Simulation summary

crystal; space group; system; functional; remark; ordinary low-field Hall coefficient R_H for B ∥ a at 295 K (negative for electrons) [×10⁻¹⁰ m³/C]; low-field ordinary Hall coefficient R_H at 295 K for B ∥ c [×10⁻¹⁰ m³/C]; ordinary ⟨R_H⟩ (295 K, B → 0, orientation average) [×10⁻¹⁰ m³/C]
LaNi2Si2; I4/mmm; geometry optimized at the r²SCAN level; PBEsol + Boltzmann transport with a constant mean free path; the same calculation in r2SCAN missed its lab check; 1.58; -1.28; 0.626